DFT results

PW91 run on Au3Li (space group Pm-3m), (111) surface, 9.2 Å film (remark: doubtful: it includes the strain energy of another functional's geometry) finished: E_surf = 0.6 J m-2
PET-OMat-S (machine-learned potential) run on trigonal Te (space group P3121), (0001) surface, 4.0 Å film finished: E_surf = 0.3 J m-2
PW91 run on (11-20) WC-type NbN surface, 7.3 Å slab (remark: doubtful: it includes the strain energy of another functional's geometry) finished: E_surf = 2.9 J m-2
PBE run on (110) Cu2AgCo surface (space group P4/mmm), 7.6 Å slab finished: E_surf = 1.2 J m-2
r2SCAN run on (10-11) CoRh surface (space group R-3m), 9.0 Å slab (remark: doubtful: it includes the strain energy of another functional's geometry) finished: E_surf = 2.2 J m-2
PET-OMat-S (machine-learned potential) run on (11-20) GaInAs2 surface (space group P3m1), 8.4 Å slab finished: E_surf = 0.4 J m-2
PBE+D3 run on (0001) α-quartz SiO2 surface (space group P3121), 9.1 Å slab finished: E_surf = 2.5 J m-2 [experimental value: SiO2 (quartz, P3121): mean surface energy 0.78 J/m² (powder)]
PBE run on (110) Zn2CuNi surface (space group P4/mmm), 5.8 Å slab finished: E_surf = 1.4 J m-2
LDA run on (11-20) wurtzite MgO surface (space group P63mc), 6.6 Å slab (remark: doubtful: it includes the strain energy of another functional's geometry) finished: E_surf = 1.7 J m-2 [experimental value: MgO (Fm-3m): mean surface energy 1 J/m² (298 K, in vacuum or inert gas)]
LDA run on (010) NiTiGe surface (space group Pnma), 7.4 Å slab (remark: doubtful: it includes the strain energy of another functional's geometry) finished: E_surf = 2.6 J m-2
PBE run on (101) NiRu surface (space group P4/mmm), 10.6 Å slab finished: E_surf = 2.0 J m-2
r2SCAN run on chalcopyrite ZnGeAs2 (space group I-42d), (110) surface, 10.2 Å film (remark: doubtful: it includes the strain energy of another functional's geometry) finished: E_surf = 0.7 J m-2
PBEsol run on (11-20) wurtzite CdTe surface (space group P63mc), 4.6 Å slab finished: E_surf = 0.2 J m-2
LDA run on (100) Al6VY surface (space group I4mm), 4.0 Å slab (remark: doubtful: it includes the strain energy of another functional's geometry) finished: E_surf = 1.7 J m-2
r2SCAN run on MnP-type WP (space group Pnma), (100) surface, 5.7 Å film (remark: doubtful: it includes the strain energy of another functional's geometry) finished: E_surf = 2.4 J m-2
PBEsol run on (100) MoWN2 surface (space group Pmm2), 7.1 Å slab finished: E_surf = 2.2 J m-2
SevenNet-0 (machine-learned potential) run on zinc-blende CdSe (space group F-43m), (110) surface, 8.6 Å film finished: E_surf = 0.3 J m-2
PBE run on (001) NbYO4 surface (space group P2/c), 5.3 Å slab (remark: doubtful: it includes the strain energy of another functional's geometry) finished: E_surf = 0.7 J m-2
PET-OMAD-S (machine-learned potential) run on (11-20) Al3InP4 surface (space group P3m1), 9.9 Å slab finished: E_surf = 0.8 J m-2
PET-OMAD-S+D3(BJ) (machine-learned potential) run on (11-20) Zn3MgS2Te2 surface (space group P3m1), 10.4 Å slab finished: E_surf = 0.6 J m-2
r2SCAN run on (110) PtSc2Li surface (space group Fm-3m), 4.6 Å slab finished: E_surf = 1.3 J m-2
PET-MAD-S 1.6 (machine-learned potential) run on (010) RbCs4F5 surface (space group C2/m), 8.5 Å slab finished: E_surf = 0.3 J m-2
PBEsol run on (110) Al2CuAg surface (space group P4mm), 7.9 Å slab finished: E_surf = 1.2 J m-2
PBEsol run on karrooite (Ti2MgO5), (001) slab, 10.1 Å slab (remark: doubtful: it includes the strain energy of another functional's geometry) finished: E_surf = 1.3 J m-2